DFT results

F/HfN(100) with 29.4 F atoms nm⁻² adsorbed on the originally clean surface, removal of one surface atom as HfF(g), lateral cell area of 0.81 nm² by rev-vdW-DF2//r2SCAN+rVV10 (remark: not checked against measurements; a rebuilt layer, which a real surface needn't reach; an upper bound; the slab may be too thin) -> removal energy of the most easily removed site found, with surface species providing any ligands 12.16 eV
amorphous In-Ga mixed oxide with a molar In-to-Ga ratio of 1:2, Ga atom (neighbours O at 1.82, 1.83, 1.84 and 1.97 Å; nearest metal Ga at 3.07 Å; 2.31 Å from the defect) at interstitial H (charge +1; as a hydroxyl; nearest metals Ga at 2.3 Å, In at 2.6 Å, In at 2.6 Å, Ga at 2.7 Å and Ga at 2.7 Å) by r²SCAN (remark: such values missed their lab check; a learned potential made the glass) -> ⁷¹Ga C_Q 25.1 MHz, quadrupole asymmetry parameter η 0.44
m-ZrO2, F–Ti defect pair (F_i–Ti_Zr), charge -2, spin 1/2, about C1 symmetry, nucleus: O with 3 Zr at 2.13 to 2.20 Å and 1 Ti at 2.30 Å, 2.3 Å from the atom with the most spin by r2SCAN on HSE06 geometries (remark: in a test radical the isotropic part was over 25% off the all-electron value) -> ¹⁷O isotropic hyperfine coupling constant -3.44 MHz, anisotropic part b of the ¹⁷O hyperfine interaction (A∥ = a_iso + 2b) -1.72 MHz
amorphous Ga2O3, O atom (bonded to 3 Ga; 3.24 Å from the defect) at an O vacancy (charge 0; the missing O was bonded to 3 Ga; nearest metals Ga at 1.4 Å, Ga at 1.5 Å, Ga at 2.3 Å, Ga at 3.3 Å and Ga at 3.3 Å) by LAK on r2SCAN geometries (remark: such values missed their lab check; a learned potential made the glass) -> ¹⁷O quadrupolar coupling constant C_Q 4.97 MHz